PET-MAD-S 1.6 (machine-learned potential) run on Hg2 Mg1 S1 Se2 [P3m1, No. 156] finished: lowest optical phonon at the zone centre (negative if imaginary) = 18.55 cm⁻¹
r2SCAN+D3(BJ) run on As1 Mn1 Sr1 [P4/nmm, No. 129] (remark: not the ground state; doubtful: it relaxed to a cell whose proportions differ from the given one's by over 8%) finished: net moment = 1.32 μB/atom
r2SCAN run on Au1 Ir1 Sn4 [P4/mmm, No. 123] finished: phonon-limited resistivity at 300 K = 20.1 μΩ cm
r2SCAN run on In3 S6 Sb2 Y1 [Cm, No. 8] finished: energy of formation = -0.75 eV/atom
HSEsol run on Hg2 Se2 Te1 Zn1 [I-4m2, No. 119] finished: computed smallest direct gap = 0.180 eV
r2SCAN run on Al5 Cu4 Ni1 [P4/mmm, No. 123] finished: energy of formation = -0.30 eV/atom
PBEsol run on H6 Hf2 Te3 Ti1 [Cm, No. 8] finished: density of states within about 0.4 eV of the Fermi level = 0.208 states/eV per atom
r2SCAN run on Au1 Li1 O2 [Cmcm, No. 63] finished: volume = 12.6 Å³/atom